{"compound": "amorphous In-Ga oxide (In:Ga = 3:1)", "system": "In atom (bonded to 5 O; 3.72 Å from the defect) at an O vacancy holding two H (charge +2; as one H on metal and a hydroxyl; the missing O was bonded to 3 In; nearest metals In at 1.8 Å, In at 2.2 Å, In at 2.3 Å, In at 3.7 Å and In at 3.7 Å)", "method": "r²SCAN", "remark": "not checked against measurements; a learned potential made the glass; without the cell's charged background, about 0.2 eV higher per unit of positive charge; with the core hole its sign may differ", "initial-state ΔBE(In 1s) vs. the In mean in the defect-free film [eV]": 0.15, "In 1s binding energy shift without final-state effects, relative to the same atom in the absence of the defect [eV]": 0.11}
{"compound": "amorphous In-Ga-Zn-O (In:Ga:Zn = 1:1:2)", "system": "In atom (bonded to 6 O; 3.24 Å from the defect) at an O vacancy holding one H (charge -1; as H on metal; the missing O was bonded to 1 Ga and 2 Zn; nearest metals Zn at 1.6 Å, Zn at 1.9 Å, Ga at 2.0 Å, Zn at 2.9 Å and Ga at 3.3 Å)", "method": "r²SCAN", "remark": "not checked against measurements; a learned potential made the glass; it may ionize in a larger cell; metals trap two of the electrons, and in HSE06 such forms are almost never as stable as charge +1; without the cell's charged background, about 0.2 eV higher per unit of positive charge; with the core hole its sign may differ", "initial-state ΔBE(In 1s) vs. the In mean in the defect-free film [eV]": -0.04, "In 1s binding energy shift without final-state effects, relative to the same atom in the absence of the defect [eV]": 0.02}